DFT results

Calculations on tetragonal ordered MnCo₂Si₀.₅Ge₀.₅ [P4/mmm] (under biaxial strain of +2% in the (001) plane) with MACE-MPA-0 (machine-learned potential) yield an energy relative to the unstrained cell of 6.388 meV/atom and a mean in-plane stress, positive in tension of 4.522 GPa.